1. ordered Ga0.875Al0.125As [F-43m, no. 216], Ir incorporated on the Ga sublattice, atomically ordered alloy, substitution at the 4a Wyckoff site, 4 neighbouring As atoms, average site–As distance 2.46 Å: r2SCAN with HSE06 band edges lowest charge state that is stable -1 e
2. Y3Al5O12 garnet, Cr interstitial: r2SCAN with HSE06 band edges (remark: a lower state may be missing; a further charge may be stable) lowest charge state that is stable 0.00 e
3. ordered In0.75Al0.25As [P-43m, no. 215], Rh incorporated on the In sublattice, ordered phase of the alloy: DD-RSH-CAM lowest charge state that is stable -1 e
4. ordered GeSe0.25S0.75 [P-1, no. 2], Mg interstitial, ordered phase of the alloy: DD-RSH-CAM (remark: a further charge may be stable; a lower state may be missing; the guest may have taken a host atom's site; this method missed its lab check) lowest charge state that is stable 0.00 e
5. MgZnSe2 [P-4m2], Er on Mg's site, an ordered alloy: DD-RSH-CAM (remark: a charge may not be stable; a further charge may be stable; this method missed its lab check) lowest charge state that is stable -1 e
6. Dy2O3 [Ia-3, no. 206], In incorporated on the Dy sublattice, at the 8a Wyckoff position with 6 O nearest neighbours, average distance 2.28 Å: HSE06 (remark: a further charge may be stable) lowest charge state that is stable -2 e
7. HfZrO4 [Cmmm], Ce on Zr's site: HSE06 (remark: a further charge may be stable; not checked against measurements) lowest charge state that is stable -1 e
8. rutile MgF2 [P42/mnm, no. 136], Au interstitial: DD-RSH-CAM (remark: a further charge may be stable; a lower state may be missing; this method missed its lab check) lowest charge state that is stable -1 e
9. 1T-HfS2, B incorporated on the S sublattice: DD-RSH-CAM (remark: a charge may not be stable; a further charge may be stable) lowest charge state that is stable -3 e
10. GaAlSb2 [P-4m2], interstitial Ag, an ordered alloy: DD-RSH-CAM (remark: a lower state may be missing; the guest may have taken a host atom's site; a further charge may be stable; this method missed its lab check) lowest charge state that is stable -1 e
11. B3 AlP, Gd incorporated on the Al sublattice: HSE06 lowest charge state that is stable 0.00 e
12. zircon (ZrSiO4), B incorporated on the O sublattice: HSE06 (remark: the carriers may be the host's own; a charge may not be stable; a further charge may be stable) lowest charge state that is stable -3 e